First-principles data

Calculations on MoSi2 in No. 139 (C11b structure, under a constant hydrostatic pressure of 8 GPa, in tension along [100], other stresses relaxed, stress and strain counted from the hydrostatic state) with r2SCAN meta-GGA (remark: past the first instability in r2SCAN) yield a [010] lateral strain at a longitudinal tensile strain of 15% of -3.8 %, a [010] lateral strain at a longitudinal tensile strain of 16% of -4.1 %, a [010] lateral strain at a longitudinal tensile strain of 17.5% of -5.3 % and a [010] lateral strain at a longitudinal tensile strain of 20% of -8.4 %. With r2SCAN meta-GGA, we obtain for W in No. 229 (in compression along [110], other stresses relaxed) a lateral strain in the [001] direction at 11.2% axial compression of 6.2 %, a lateral strain in the [001] direction at 12% axial compression of 7.1 %, a lateral strain in the [001] direction at 12.5% axial compression of 7.9 %, a lateral strain in the [001] direction at 13% axial compression of 8.8 % and a lateral strain in the [001] direction at 14% axial compression of 11.1 %. Calculations on BAs in No. 216 (in tension along [111], other stresses relaxed) with r2SCAN meta-GGA yield an ε_trans (⊥ load, ⊥ [1-10]) at ε_axial = +1% of -0.1 %, an ε_trans (⊥ load, ⊥ [1-10]) at ε_axial = +2.5% of -0.2 %, an ε_trans (⊥ load, ⊥ [1-10]) at ε_axial = +5% of -0.4 %, an ε_trans (⊥ load, ⊥ [1-10]) at ε_axial = +7.5% of -0.5 %, an ε_trans (⊥ load, ⊥ [1-10]) at ε_axial = +10% of -0.6 % and an ε_trans (⊥ load, ⊥ [1-10]) at ε_axial = +12.5% of -0.6 %. With r2SCAN meta-GGA, we obtain for Mo in No. 229 (in compression along [111], other stresses relaxed) (remark: past the first instability in r2SCAN) a lateral strain in the [1-10] direction at 12% axial compression of 4.2 %, a lateral strain in the [1-10] direction at 14% axial compression of 5.1 %, a lateral strain in the [1-10] direction at 16% axial compression of 6.0 %, a lateral strain in the [1-10] direction at 18% axial compression of 7.2 %, a lateral strain in the [1-10] direction at 20% axial compression of 8.5 % and a lateral strain in the [1-10] direction at 22% axial compression of 9.6 %. With r2SCAN meta-GGA, we obtain for Si3N4 in No. 176 (β-Si3N4-type structure, in compression along [0001], other stresses relaxed) a lateral strain in the [2-1-10] direction at 0.8% axial compression of 0.1 %, a lateral strain in the [2-1-10] direction at 2% axial compression of 0.4 %, a lateral strain in the [2-1-10] direction at 4% axial compression of 0.7 %, a lateral strain in the [2-1-10] direction at 6% axial compression of 1.0 %, a lateral strain in the [2-1-10] direction at 8% axial compression of 1.4 % and a lateral strain in the [2-1-10] direction at 10% axial compression of 1.7 %. Calculations on GaN in P63mc (wurtzite structure, under a constant hydrostatic pressure of 4 GPa, in tension along [2-1-10], other stresses relaxed, stress and strain counted from the hydrostatic state) with r2SCAN meta-GGA yield an ε_trans (⊥ load, ⊥ [0001]) at ε_axial = +1% of -0.4 %, an ε_trans (⊥ load, ⊥ [0001]) at ε_axial = +2.5% of -0.9 %, an ε_trans (⊥ load, ⊥ [0001]) at ε_axial = +5% of -1.8 %, an ε_trans (⊥ load, ⊥ [0001]) at ε_axial = +7.5% of -2.7 %, an ε_trans (⊥ load, ⊥ [0001]) at ε_axial = +10% of -3.7 % and an ε_trans (⊥ load, ⊥ [0001]) at ε_axial = +12.5% of -4.7 %. Calculations on Al in Fm-3m (in compression along [111], other stresses relaxed) with r2SCAN meta-GGA (remark: past the first instability in r2SCAN) yield an ε_trans (⊥ load, ⊥ [1-10]) at ε_axial = −14% of 7.6 %, an ε_trans (⊥ load, ⊥ [1-10]) at ε_axial = −15% of 8.8 % and an ε_trans (⊥ load, ⊥ [1-10]) at ε_axial = −16% of 10.2 %. Calculations on SiC in No. 186 (4H polytype, in tension along [10-10], other stresses relaxed) with r2SCAN meta-GGA yield an ε_trans (⊥ load, ⊥ [-12-10]) at ε_axial = +15% of -1.1 %, an ε_trans (⊥ load, ⊥ [-12-10]) at ε_axial = +17.5% of -1.1 %, an ε_trans (⊥ load, ⊥ [-12-10]) at ε_axial = +18.8% of -1.1 % and an ε_trans (⊥ load, ⊥ [-12-10]) at ε_axial = +20% of -1.0 %. With r2SCAN meta-GGA, we obtain for Ti in No. 194 (in tension along [0001], other stresses relaxed) (remark: in r2SCAN the structure is unstable, or nearly so, even before it's strained) an ε_trans (⊥ load, ⊥ [2-1-10]) at ε_axial = +45% of -8.0 %, an ε_trans (⊥ load, ⊥ [2-1-10]) at ε_axial = +47.5% of -8.2 % and an ε_trans (⊥ load, ⊥ [2-1-10]) at ε_axial = +50% of -8.2 %. With r2SCAN meta-GGA, we obtain for Ru in No. 225 (in tension along [100], other stresses relaxed) (remark: past the first instability in r2SCAN) a [010] lateral strain at a longitudinal tensile strain of 7.5% of -2.1 %, a [010] lateral strain at a longitudinal tensile strain of 10% of -2.6 %, a [010] lateral strain at a longitudinal tensile strain of 12.5% of -3.1 %, a [010] lateral strain at a longitudinal tensile strain of 15% of -3.5 %, a [010] lateral strain at a longitudinal tensile strain of 17.5% of -4.0 % and a [010] lateral strain at a longitudinal tensile strain of 20% of -4.4 %. With r2SCAN meta-GGA, we obtain for InP in No. 216 (in tension along [110], other stresses relaxed) a [001] lateral strain at a longitudinal tensile strain of 26.2% of -19.7 % and a [001] lateral strain at a longitudinal tensile strain of 27.5% of -21.6 %. Calculations on WSi2 in No. 139 (C11b structure, in tension along [100], other stresses relaxed) with r2SCAN meta-GGA (remark: past the first instability in r2SCAN) yield an ε_trans (⊥ load, ⊥ [010]) at ε_axial = +15% of -1.5 %, an ε_trans (⊥ load, ⊥ [010]) at ε_axial = +15.7% of -1.6 %, an ε_trans (⊥ load, ⊥ [010]) at ε_axial = +16.2% of -1.6 %, an ε_trans (⊥ load, ⊥ [010]) at ε_axial = +16.9% of -1.6 % and an ε_trans (⊥ load, ⊥ [010]) at ε_axial = +17.5% of -1.6 %.